Q: What does r2SCAN meta-GGA give for IrAl3 (P63/mmc) (isostructural with Na3As)?
A: The Bader atomic charge on Ir, site with 11 Al neighbours is -5.71 e, the QTAIM atomic charge of Al at the site neighbouring 4 Ir and 7 Al is 1.87 e and the QTAIM atomic charge of Al at the site neighbouring 3 Ir and 6 Al is 1.96 e.

Q: What does r2SCAN meta-GGA give for vacancy-mediated Ir diffusion in TiSi2 (Fddd) (replacing titanium, with a titanium-site vacancy as its partner, axes labelled in order of increasing length a, b, c)?
A: The q_Bader(Ir) at the transition state is -1.50 e, the m_Ir at the TS is 0 μ_B, the relaxation volume at the saddle point is 2.2 Å^3, the closest Ir-Si contact in the saddle-point configuration is 2.46 Å and the closest Ir-Ti contact in the saddle-point configuration is 3.10 Å.

Task: estimate the r2SCAN meta-GGA result for vacancy-mediated Ir diffusion in NbSi2 (P6222) (Nb-site substitutional–vacancy pair, vacancy also on the Nb site).
Answer: q_Bader(Ir) at the transition state -1.27 e, m_Ir at the TS 0 μ_B, relaxation volume at the saddle point -1.1 Å^3, closest Ir-Si contact in the saddle-point configuration 2.52 Å and closest Ir-Nb contact in the saddle-point configuration 3.08 Å

Task: estimate the r2SCAN meta-GGA result for vacancy-mediated Ir diffusion in ZrB2 (P6/mmm) (Zr-site substitutional–vacancy pair, vacancy also on the Zr site).
Answer: q_Bader(Ir) at the transition state -0.60 e, m_Ir at the TS 0 μ_B, relaxation volume at the saddle point 0.8 Å^3, closest Ir-B contact in the saddle-point configuration 2.23 Å and closest Ir-Zr contact in the saddle-point configuration 2.69 Å

Q: What does r2SCAN meta-GGA give for vacancy-mediated Ir diffusion in HfC (Fm-3m) (Hf-site substitutional–vacancy pair, vacancy also on the Hf site)?
A: The q_Bader(Ir) at the transition state is -0.10 e, the m_Ir at the TS is 0 μ_B, the relaxation volume at the saddle point is 4.0 Å^3 and the closest Ir-C contact in the saddle-point configuration is 1.97 Å.

Task: estimate the r2SCAN meta-GGA result for Ir at the Si position (Ir_Si) in WSi2 (I4/mmm).
Answer: Bader charge on Ir -1.33 e, local magnetic moment on Ir 0 μ_B, relaxation volume ΔV_rel 5.9 Å^3, minimum Ir-Si distance 2.48 Å and minimum Ir-W distance 2.63 Å